{"formula": "acetone adsorbed on amorphous SiO2 with 4.1 F per nm²", "case": "coverage 0.69 per nm², reacted: its O on 1 Si, 1 of its C on 1 O, inserted into a surface bond, and in the surface 1 Si-O bond opened", "xc": "rev-vdW-DF2//r2SCAN+rVV10", "remark": "not checked against measurements; one small patch, and a learned potential made the glass; the surface is metastable, as it has a lower form; other products may be lower", "reactive adsorption energy from the gas (negative if exothermic) [eV]": -0.84}
{"formula": "SiMe3F adsorbed on bare Si(100), with buckled dimers (p(2×2))", "case": "coverage 0.85 per nm², reacted: split into SiC3H9 (on Si) and F (on Si), 1 Si-F bond opened", "xc": "r2SCAN+rVV10", "remark": "this method missed its lab check; other products may be lower", "reactive adsorption energy from the gas (negative if exothermic) [eV]": -2.10}